Calculated properties

Sc₂CoAl₃ (P6₃/mmc) by r2SCAN -> average QTAIM charge of Sc 1.42 e, average QTAIM charge of Co -2.72 e, average QTAIM charge of Al -0.04 e
Hf₂PdPt (Amm2) by r2SCAN -> DOS(E_F) 0.48 per eV per atom